Calculated properties

| Crystal | Space group | System | Functional | Result |
|---|---|---|---|---|
| Nb2W2Ge3Si5 | Pmm2 | Sb substituting for Ge (site 2 of 3), 1 in 6 | r²SCAN | density of states within about 0.4 eV of the Fermi level 0.258 states/eV per atom |
| AlZnCu2Sc4 | R-3m | neutral Zn vacancy (V(Zn)), 32-atom cell | r²SCAN | density of states within about 0.4 eV of the Fermi level 0.761 states/eV per atom |
| delta-SnAu | P63/mmc | Ge atom occupying an Au lattice site (Ge(Au)), 1 in 16 | GGA-PBEsol | density of states within about 0.4 eV of the Fermi level 0.362 states/eV per atom |
| Pd3RhCa4 | P4/mmm | neutral Pd on the Rh site (Pd(Rh)), 32-atom cell | GGA-PBEsol | density of states within about 0.4 eV of the Fermi level 0.396 states/eV per atom |
| ZrHfCTe | P63mc | neutral Hf on the Zr site (Hf(Zr)), 32-atom cell | HISS | density of states within about 0.4 eV of the Fermi level 0.206 states/eV per atom |
| Ga3S4 | I41/amd | Zn atom occupying a Ga lattice site (Zn(Ga)) (4-fold site), 1 in 12 | GGA-PBEsol | density of states within about 0.4 eV of the Fermi level 0.221 states/eV per atom |
| AlNiHf | P-62m | Ag atom occupying a Ni lattice site (Ag(Ni)) (6-fold site), 1 in 9 | r²SCAN | density of states within about 0.4 eV of the Fermi level 0.416 states/eV per atom |
| Lu8CNO6 | Fm-3m | - | AM05 | density of states within about 0.4 eV of the Fermi level 0.270 states/eV per atom |
| PtHfSe2Te2 | P-3m1 | neutral Hf vacancy (V(Hf)), 24-atom cell | LDA | density of states within about 0.4 eV of the Fermi level 0.401 states/eV per atom |
| Ga3Tl6ZrHf2 | Fmmm | - | r²SCAN | density of states within about 0.4 eV of the Fermi level 0.350 states/eV per atom; highest zone-centre vibration of the computed cell 170.2 cm⁻¹; energy of mixing from ZrTl2Ga and HfTl2Ga in the I4/mmm structure -0.556 meV/atom |
| CoPtNi3Al5 | P4mm | neutral Al vacancy (site 5 of 5), 40-atom cell | GGA-PBEsol | density of states within about 0.4 eV of the Fermi level 0.494 states/eV per atom |
| GaFeMnMo | F-43m | Sn atom occupying a Ga lattice site (Sn(Ga)), 1 in 8 | rMS-RPBEl | density of states within about 0.4 eV of the Fermi level 0.318 states/eV per atom |
| CdTa5Se12 | P31m | far pair | rVV10 | density of states within about 0.4 eV of the Fermi level 0.511 states/eV per atom |
| SnIr2Ti2 | P4/mbm | neutral Ti vacancy (V(Ti)), 30-atom cell | HSE | density of states within about 0.4 eV of the Fermi level 0.408 states/eV per atom |
| Sc4Ge2O | I4/mmm | - | LDA | density of states within about 0.4 eV of the Fermi level 0.784 states/eV per atom |
| Al3Rh2Ni | P-3m1 | - | GGA-PBEsol | density of states within about 0.4 eV of the Fermi level 0.528 states/eV per atom |
| W3Ti2C2N3 | P3m1 | neutral N vacancy (V(N)) (site 3 of 3), 40-atom cell | r²SCAN | density of states within about 0.4 eV of the Fermi level 0.355 states/eV per atom; spin polarisation near the Fermi level -3.34 %; largest spin moment on one atom 0.570 μB |
| Sc2Mo2C3 | P-1 | - | optB86b-vdW | density of states within about 0.4 eV of the Fermi level 0.398 states/eV per atom |
| Nb4Ba3KO12 | P4/mmm | - | SG4 | density of states within about 0.4 eV of the Fermi level 0.227 states/eV per atom |
| Rh2MoTi3 | P4/mmm | - | GGA-PBEsol | density of states within about 0.4 eV of the Fermi level 0.763 states/eV per atom |
| In2AuNi2 | P3m1 | Cu atom occupying a Ni lattice site (Cu(Ni)) (next to 6 Au, 2 In and 3 Ni), 1 in 12 | r2SCAN+SOC | density of states within about 0.4 eV of the Fermi level 0.506 states/eV per atom |
| ordered PdAl0.875Ga0.125 | Cmmm | middle pair | vdW-DF2 | density of states within about 0.4 eV of the Fermi level 0.338 states/eV per atom |
| Ga6Y2As7N | Amm2 | - | r²SCAN | density of states within about 0.4 eV of the Fermi level 0.139 states/eV per atom |
| Pd16ScZr | C2/m | - | r²SCAN | density of states within about 0.4 eV of the Fermi level 0.884 states/eV per atom; energy of mixing from ScPd8 and ZrPd8 in the I4/mmm structure -0.159 meV/atom |